When Y on La's site next to a vacancy of O in hexagonal La2O3 [P-3m1] (charge -1, spin 1/2, on the O site with 6 La at a mean 2.73 Å, about C1 symmetry, nucleus: La with 7 O at 2.31 to 2.76 Å, 3.96 Å from the atom with the most spin) is calculated with DFT-HSE06 (remark: this charge is never the stable one; the defect's images may have set the spin's place; the isotropic part lacks core polarization), the isotropic part of the ¹³⁹La hyperfine tensor is 15.6 MHz and the anisotropic ¹³⁹La hyperfine coupling constant b (A∥ = a + 2b) is 0.30 MHz.